Computed values

Ni2ZrS4 (Cmmm); DFT (r2SCAN); density: 4.56 g/cm³; cohesive energy (E_coh): 4.76 eV per atom
Li3P (Fm-3m); hybrid DFT (HSE06); calculated E_gap: 2.1 eV
Se2S10 (No. 58); G0W0@r2SCAN (with r2SCAN's spin-orbit coupling added); calculated lowest direct G₀W₀ quasiparticle gap including SOC: 3.62 eV; calculated energy difference between the lowest direct and fundamental quasiparticle gaps (G₀W₀ including spin–orbit coupling): 0.20 eV
NaNb3O6 (No. 71); DFT (r2SCAN); density: 5.53 g/cm³; cohesive energy (E_coh): 6.45 eV per atom; density of states at the Fermi energy: 0.10 per eV per atom
Zn2Be5Mn3S10 (No. 156); r2SCAN+rVV10; formation energy: -1.1 eV per atom
Li2BaMg2Si2 (No. 166); DFT (r2SCAN); magnetization M: 0.0 μB per atom
GdLuO3 (No. 148); DFT-PBE; calculated E_gap: 3.5 eV
HgTe (No. 220); hybrid DFT (HSE06); calculated E_gap: 0.0 eV [observed: HgTe (zincblende, F-43m): band gap = 0.0 eV (298 K, zero-gap, direct)]